Crystal; Case; Theory; Remark; NQCC C_Q for ¹⁷O [MHz]
amorphous InGaZnO4; "O atom (bonded to 1 In, 1 Ga and 2 Zn; 2.81 Å from the defect) at an O vacancy (charge +2; the missing O was bonded to 3 In and 1 Zn; nearest metals In at 2.2 Å, Zn at 2.3 Å, In at 2.4 Å, In at 2.6 Å and Ga at 3.1 Å)"; LAK on r2SCAN geometries; "such values missed their lab check; a learned potential made the glass"; -2.73
amorphous indium gallium zinc oxide with an atomic ratio of In:Ga:Zn = 2:1:2; "O atom (bonded to 2 In and 1 Ga; 2.76 Å from the defect) at an O vacancy holding two H (charge 0; as two H on metals; the missing O was bonded to 3 In and 1 Ga; nearest metals Ga at 1.9 Å, In at 2.3 Å, In at 2.6 Å, In at 2.6 Å and Ga at 3.3 Å)"; LAK on r2SCAN geometries; "such values missed their lab check; a learned potential made the glass"; 5.27